Calculated properties

AlB2 (P6/mmm), (11-20) surface, 9.0 Å film; PBEsol; average distance from each atom to its closest neighbor 1.914 Å; film thickness (nucleus to nucleus) 7.940 Å; shortest interatomic contact 1.661 Å
C40 TaSi2(0001) slab (P6222, no. 180), 11.0 Å thin film; PBE; average distance from each atom to its closest neighbor 2.595 Å; film thickness (nucleus to nucleus) 8.996 Å; shortest interatomic contact 2.539 Å
Ti2HfCN2(001) slab (Immm, no. 71), 13.9 Å thin film; PBE; average distance from each atom to its closest neighbor 2.134 Å; film thickness (nucleus to nucleus) 12.31 Å; shortest interatomic contact 2.053 Å
orthorhombic NiGe (Pnma), (100) surface, 8.0 Å film; PBEsol; average distance from each atom to its closest neighbor 2.349 Å; film thickness (nucleus to nucleus) 7.187 Å; shortest interatomic contact 2.314 Å
In2Al3P4As(11-20) slab (R3m, no. 160), 8.0 Å thin film; PBEsol; average distance from each atom to its closest neighbor 2.388 Å; film thickness (nucleus to nucleus) 6.753 Å; shortest interatomic contact 2.320 Å
Li2Ag2Cl3Br (R3m), (11-20) surface, 7.6 Å film; PBEsol; average distance from each atom to its closest neighbor 2.428 Å; film thickness (nucleus to nucleus) 6.590 Å; shortest interatomic contact 2.284 Å
NaC(110) slab (I41/acd, no. 142), 4.8 Å thin film; PBEsol; average distance from each atom to its closest neighbor 1.874 Å; film thickness (nucleus to nucleus) 3.275 Å; shortest interatomic contact 1.261 Å
WSTe (P-3m1, no. 164), atomically thin sheet, 1 layer thick; PBE+D3(BJ); average distance from each atom to its closest neighbor 2.526 Å; thickness between the outermost atoms 3.408 Å; lattice parameter along the a axis 3.329 Å
HfSnO4(100) slab (Cmmm, no. 65), 13.6 Å thin film; PBEsol; average distance from each atom to its closest neighbor 2.025 Å; film thickness (nucleus to nucleus) 12.97 Å; shortest interatomic contact 1.966 Å
chalcopyrite ZnSnAs2(110) slab, 4.1 Å thin film; r2SCAN; average distance from each atom to its closest neighbor 2.467 Å; film thickness (nucleus to nucleus) 2.723 Å; shortest interatomic contact 2.407 Å
SrMgCuSb2(11-20) slab (P3m1, no. 156), 4.4 Å thin film; PBEsol; average distance from each atom to its closest neighbor 2.705 Å; film thickness (nucleus to nucleus) 2.952 Å; shortest interatomic contact 2.558 Å
Sb2SSeTe (R3m, no. 160), atomically thin sheet, number of layers: 2; r2SCAN+D3(BJ); average distance from each atom to its closest neighbor 2.821 Å; thickness between the outermost atoms 16.76 Å; average layer spacing d_avg 9.740 Å
CoFe(010) slab (Cmmm, no. 65), 12.0 Å thin film; PBEsol; average distance from each atom to its closest neighbor 2.400 Å; film thickness (nucleus to nucleus) 10.11 Å; shortest interatomic contact 2.357 Å
RuNiSnSi(100) slab (Pmn21, no. 31), 3.7 Å thin film; PBE; average distance from each atom to its closest neighbor 2.374 Å; film thickness (nucleus to nucleus) 3.650 Å; shortest interatomic contact 2.275 Å
InGaSe2 (R3m), sheet, 3 layers; PBE+D3(BJ); average distance from each atom to its closest neighbor 2.571 Å; thickness between the outermost atoms 21.42 Å; average layer spacing d_avg 8.148 Å
ThRu2Ge2 (I4/mmm), (100) surface, 4.2 Å film; r2SCAN; average distance from each atom to its closest neighbor 2.512 Å; film thickness (nucleus to nucleus) 3.154 Å; shortest interatomic contact 2.499 Å